Calculated properties

1. Ag at the Σ27 (115)[1-10] symmetric tilt grain boundary in fcc Cu, 1.0 solute atoms per nm²: PBEsol (remark: the same calculation in r2SCAN missed its lab check; may depend on the cell's size) ΔE$_{seg}$ of the lowest-energy segregation site vs. the most stable bulk Cu site (negative = favourable) -0.48 eV